TaAlSi in Pmn21, 2 + 2 superlattice by DFT (r2SCAN) => mean distance from Si to its 12 nearest neighbours 2.814 Å